{"formula": "amorphous InGaZnO4 of low density (4.75 g/cm³)", "case": "O atom (bonded to 2 In and 1 Ga at 1.81 to 2.37 Å), defect-free, quenched sample 2", "xc": "HSE06 on r2SCAN geometries", "remark": "such values missed their lab check; a learned potential made the glass", "¹⁷O quadrupolar coupling constant C_Q [MHz]": -4.38}
{"formula": "SiO2(101) (α-cristobalite, 4.9 single silanols/nm²)", "case": "band of the bend of OH bonded to Si (4 modes per cell) at the reacting site after the step O-H* + SiMe3Cl → O-SiMe2Cl* + CH4, 1.6 nm² supercell", "xc": "r2SCAN+rVV10", "remark": "such values missed their lab check in r2SCAN+rVV10; the product may have lower forms", "lowest harmonic frequency in the band [cm⁻¹]": 861, "maximum harmonic wavenumber among the band's modes [cm⁻¹]": 917, "band position in the harmonic approximation with the electric vector perpendicular to the surface [cm⁻¹]": 898, "ν̃_harm for in-plane polarised light [cm⁻¹]": 883}